1. Ba3Sr6La6Al6Re4O35 (C2/m), (20-1) surface: r2SCAN meta-GGA (remark: may be polar) surface formation energy 1.68 J m⁻²
2. KNaO6W2(201) surface (#123): r2SCAN meta-GGA surface formation energy 1.13 J m⁻²
3. Al16Os7Sc6(311) surface (#225): r2SCAN meta-GGA surface formation energy 1.98 J m⁻²
4. Cr2Mn(02-21) surface (#164): r²SCAN+rVV10 surface formation energy 2.26 J m⁻²
5. Al5Mo(11-20) surface (#182): r2SCAN meta-GGA surface formation energy 1.54 J m⁻²
6. Ca3S5Zn2(210) surface (#62): r2SCAN meta-GGA surface formation energy 0.74 J m⁻²
7. AgHg2InTe4 (Pmn21), (100) surface: r²SCAN+rVV10 surface formation energy 0.29 J m⁻²
8. S (C2/c), (021) surface: r²SCAN+D4 (remark: perhaps lowered by a distortion) surface formation energy 0.04 J m⁻²
9. SiTi2(321) surface (#140): r2SCAN meta-GGA surface formation energy 2.52 J m⁻²
10. Co3Se4(421) surface (#15): r2SCAN meta-GGA surface formation energy 0.56 J m⁻²
11. MnPt (P4/mmm), (101) surface: r2SCAN meta-GGA surface formation energy 1.76 J m⁻²
12. CdN2Si(010) surface (#33): r2SCAN meta-GGA surface formation energy 1.91 J m⁻²
13. Co7Ge3(001) surface (#12): r2SCAN meta-GGA surface formation energy 1.47 J m⁻²
14. Li4N3Sb(001) surface (#73): r2SCAN meta-GGA surface formation energy 1.14 J m⁻²
15. Br4NaTl(001) surface (#19): r²SCAN+rVV10 (remark: perhaps lowered by a distortion) surface formation energy 0.20 J m⁻²
16. CsAu (Fm-3m), (311) surface: r2SCAN meta-GGA surface formation energy 0.20 J m⁻²